Computed values

Task: estimate the r²SCAN result for Co₃O₂F₄(210) (space group P4₂/mnm) (remark: may be polar).
Answer: surface energy per unit area 0.89 J m-2

Q: What does GGA-PBEsol give for BeCrN₂ (space group R3m)?
A: The shear modulus is 189 GPa and the Young's modulus of elasticity is 467 GPa.

Q: What does r²SCAN give for AlSi₆ (space group Pmma)?
A: The net magnetization is 0.00 Bohr magnetons per atom.

Q: What does r²SCAN give for Rh₂Sn₆Ge (space group C2/m)?
A: The calculated band gap is 0.00 eV.

Task: estimate the r2SCAN+U result for Mg₂MnVO₄ (space group R-3m).
Answer: stabilisation energy of spiral magnetic order with respect to the lowest-energy collinear order 11.0 meV per magnetic atom, spin-spiral rotation angle per unit length 397 ° per nm, spin-spiral wavelength λ 9 Å and deviation from collinearity of the nearest mutually rotated spins in the spin spiral 60 degrees

Q: What does r2SCAN+U+rVV10 give for Mg₄Co₈Si₁₆O₃₉(CN)F₉ (space group P1)?
A: The K0 is 38 GPa.

Q: What does r²SCAN give for Ba3Ti2O7 (space group Fmm2)?
A: The shear modulus is 53 GPa and the Young's modulus of elasticity is 135 GPa.

Q: What does r²SCAN give for LaAu₃Zn₅ (space group Pnma)?
A: The mass per unit volume is 10.66 g/cc, the E_hull (compound itself excluded from the hull) is 3 meV per atom and the density of states at the Fermi energy is 0.42 per eV per atom.

Task: estimate the r²SCAN result for RbNaRuO₄ (space group Pnna).
Answer: mass per unit volume 4.29 g/cc, E_hull (compound itself excluded from the hull) 12 meV per atom and cohesive energy Ec 4.23 eV/atom

Q: What does r²SCAN give for Ca₂Fe₃IrGe₄(11-1) (space group P1)?
A: The surface energy per unit area is 1.09 J m-2.

Task: estimate the r²SCAN result for Ti3TaC (space group C2/m).
Answer: mean atomic volume 15.1 Å3/atom

Task: estimate the r2SCAN+U result for FeAlO₃ (space group R3c).
Answer: K0 231 GPa

Q: What does r²SCAN give for Ba2NiPdO5 (space group P-1)?
A: The net magnetization is 0.00 Bohr magnetons per atom.

Task: estimate the GGA-PBEsol result for Ni2MnGa (space group I4/mmm).
Answer: largest site-resolved magnetic moment 3.11 μ_B, magnetisation μ0M 1.01 T, absolute spin polarisation at the Fermi level 23 % and energy gain of the FM state over the most stable alternative spin configuration 91 meV per magnetic atom
Experiment gives Ni2MnGa (14M martensite) a saturation magnetisation of 0.603 T (nominal composition). Experiment gives Ni2MnGa (Fm-3m) an ordered moment of 2.27 μB (for Mn, 230 K, Mn on Mn site).

Q: What does r2SCAN+U+rVV10 give for CoO₂ (space group Pnnm)?
A: The calculated band gap is 0.00 eV.

Task: estimate the r²SCAN result for Ti3Nb2Mn5 (space group P-3m1).
Answer: largest site-resolved magnetic moment 2.25 μ_B, magnetisation μ0M 0.48 T and absolute spin polarisation at the Fermi level 17 %

Task: estimate the r2SCAN+rVV10 result for PtSnS₂ (space group Pc).
Answer: mean atomic volume 21.0 Å3/atom

Q: What does r²SCAN give for Sr₂Sc₂O₅ (space group Pbcm)?
A: The net magnetization is 0.00 Bohr magnetons per atom.

Task: estimate the r²SCAN result for Zr₄PtGa₃ (space group Imm2).
Answer: K0 134 GPa

Task: estimate the r²SCAN result for LaAu₃C₃ (space group Cm).
Answer: formation energy from the elements -0.40 eV/atom

Task: estimate the r2SCAN+U result for Fe₇Mo₃O₁₈ (space group P4₂/mcm) (remark: the magnetic order is undecided).
Answer: largest site-resolved magnetic moment 3.93 μ_B, magnetisation μ0M 0.14 T and energy gain of the FM state over the most stable alternative spin configuration -200 meV per magnetic atom

Task: estimate the r²SCAN result for Ca₃IrO₅ (space group Pmma).
Answer: calculated band gap 0.32 eV

Task: estimate the r²SCAN result for CaCSbF (space group Immm).
Answer: net magnetization 0.00 Bohr magnetons per atom

Q: What does r²SCAN give for VWCu₂ (space group P2₁/m) (remark: the magnetic order is undecided)?
A: The largest site-resolved magnetic moment is 0.88 μ_B, the magnetisation μ0M is 0.04 T and the absolute spin polarisation at the Fermi level is 3 %.